Simulation summary

Calculations on TS1 for aqueous ClO⁻ oxidation of the Ge-Si bond in the SiGe cluster GeH(SiH3)(OH)-SiH3 (3 further explicit waters, etchant at 1 mol/L, multistep oxidation; at this point: Si-O forms) with B3LYP-D4/C-PCM yield a Ge–Si distance to the leaving group of 2.402 Å and an imaginary frequency (absolute value) of 75 cm⁻¹. Calculations on the saddle point for acidic hydrolysis of the Ge-Si bond in GeH(SiH3)(OH)-SiH3, a cluster model of SiGe, by H3O⁺ in water (3 further explicit waters, etchant at 1 mol/L, direct path with no adduct; at this point: Ge-O forms, Ge-Si breaks and H transfer) with B3LYP-D4/C-PCM (remark: a structure keeps a stray imaginary mode) yield a Ge–Si distance to the leaving group of 3.420 Å, an imaginary frequency (absolute value) of 344 cm⁻¹, a d(Ge–O) of the forming bond of 1.885 Å and an angle of the bond being formed to the leaving-group bond of 161 °.